Computed values

| crystal | space group | system | theory | remark | result |
|---|---|---|---|---|---|
| (111)-oriented CuSn2 surface | Fm-3m | - | r2SCAN | - | OH adsorption energy (r2SCAN) 0.13 eV; OOH adsorption energy (r2SCAN) 3.62 eV; ΔEad(OH) − ΔEad(OOH) from DFT with r²SCAN -3.497 eV |
| (100)-oriented Ti4N3 surface | Pm-3m | - | r2SCAN | - | OH adsorption energy (r2SCAN) -2.19 eV; r²SCAN adsorption energy of Cl -2.82 eV; E_ads(Cl) − E_ads(OH) (r²SCAN) -0.627 eV |
| (100)-oriented double perovskite Ba2MgMoO6 surface | - | slab: large | r2SCAN | - | OH adsorption energy (r2SCAN) 0.457 eV |
| Ti3N | R-3c | (11-23) surface | r2SCAN | - | OH adsorption energy (r2SCAN) -3.34 eV; r²SCAN adsorption energy of Cl -3.43 eV; E_ads(Cl) − E_ads(OH) (r²SCAN) -0.09 eV |
| Ti6BN3 | P21/m | (20-1) surface | r2SCAN | - | OH adsorption energy (r2SCAN) -2.75 eV; r²SCAN adsorption energy of Cl -3.11 eV; E_ads(Cl) − E_ads(OH) (r²SCAN) -0.362 eV |
| (001)-oriented CaNiAs2 surface | Cmcm | slab: large | r2SCAN | - | OH adsorption energy (r2SCAN) -0.45 eV; COOH adsorption energy (r2SCAN) -1.24 eV; ΔEad(OH) − ΔEad(COOH) from DFT with r²SCAN 0.79 eV |
| (103)-oriented TiV2 surface | I4/mmm | - | r2SCAN | - | OH adsorption energy (r2SCAN) -2.614 eV |
| Sc6Rh5 | I4/mmm | (001) surface, slab: large | r2SCAN | - | OH adsorption energy (r2SCAN) -2.42 eV |
| Tb2Ni2Cd | Cmmm | (010) surface | r2SCAN | - | OH adsorption energy (r2SCAN) -1.97 eV; r²SCAN adsorption energy of Cl -2.77 eV; E_ads(Cl) − E_ads(OH) (r²SCAN) -0.802 eV |
| Ti4WIr3 | I4/mmm | (100) surface, slab: large | r2SCAN | - | OH adsorption energy (r2SCAN) -2.40 eV |
| Mg3In5 | I4/mmm | (101) surface | r2SCAN | - | OH adsorption energy (r2SCAN) -1.53 eV; OOH adsorption energy (r2SCAN) 2.79 eV; ΔEad(OH) − ΔEad(OOH) from DFT with r²SCAN -4.328 eV |
| (010)-oriented Ca2Cu3 surface | Cmcm | - | r2SCAN | - | OH adsorption energy (r2SCAN) -1.78 eV; r²SCAN adsorption energy of Cl -2.72 eV; E_ads(Cl) − E_ads(OH) (r²SCAN) -0.941 eV |
| CrFeCo4Al2 | R-3m | (01-18) surface | r2SCAN | - | OH adsorption energy (r2SCAN) -1.42 eV; r²SCAN adsorption energy of Cl -1.97 eV; E_ads(Cl) − E_ads(OH) (r²SCAN) -0.54 eV |
| (0001)-oriented Mg3Pd4Sb surface | R-3m | slab: large | r2SCAN | - | OH adsorption energy (r2SCAN) -0.54 eV; OOH adsorption energy (r2SCAN) 2.86 eV; ΔEad(OH) − ΔEad(OOH) from DFT with r²SCAN -3.397 eV |
| NiZn3 | I4/mmm | (112) surface | r2SCAN | - | OH adsorption energy (r2SCAN) -0.33 eV; r²SCAN adsorption energy of Cl -1.06 eV; E_ads(Cl) − E_ads(OH) (r²SCAN) -0.734 eV |
| (11-3)-oriented SrAg2In3 surface | C2/m | - | r2SCAN | - | OH adsorption energy (r2SCAN) -0.87 eV; OOH adsorption energy (r2SCAN) 2.47 eV; ΔEad(OH) − ΔEad(OOH) from DFT with r²SCAN -3.337 eV |
| (001)-oriented Zr2AlSi surface | Amm2 | slab: large | r2SCAN | - | OH adsorption energy (r2SCAN) -2.03 eV |
| (110)-oriented FeCuGa surface | P4/nmm | slab: large | r2SCAN | - | OH adsorption energy (r2SCAN) -0.55 eV; OOH adsorption energy (r2SCAN) 2.91 eV; ΔEad(OH) − ΔEad(OOH) from DFT with r²SCAN -3.453 eV |
| zinc-blende GaSb | F-43m | (110) surface | r2SCAN | - | OH adsorption energy (r2SCAN) 0.22 eV |
| (010)-oriented Sc2Cu3 surface | Cmcm | - | r2SCAN | - | OH adsorption energy (r2SCAN) -2.44 eV; r²SCAN adsorption energy of Cl -2.81 eV; E_ads(Cl) − E_ads(OH) (r²SCAN) -0.363 eV |
| Y2V2O7 | Fd-3m | (111) surface, slab: large | r2SCAN | - | OH adsorption energy (r2SCAN) -0.37 eV; OOH adsorption energy (r2SCAN) 2.97 eV; ΔEad(OH) − ΔEad(OOH) from DFT with r²SCAN -3.335 eV |
| Y3Ni2Cu9 | Immm | - | r2SCAN | −1.38 eV and −1.92 eV on other faces | OH adsorption energy (r2SCAN) -2.19 eV |
| Ti5N2 | C2/c | - | r2SCAN | - | OH adsorption energy (r2SCAN) -2.84 eV; r²SCAN adsorption energy of Cl -3.12 eV; E_ads(Cl) − E_ads(OH) (r²SCAN) -0.282 eV |
| TbNiZn | P-62m | (11-21) surface, slab: large | r2SCAN | - | OH adsorption energy (r2SCAN) -2.13 eV; OOH adsorption energy (r2SCAN) 1.86 eV; ΔEad(OH) − ΔEad(OOH) from DFT with r²SCAN -3.988 eV |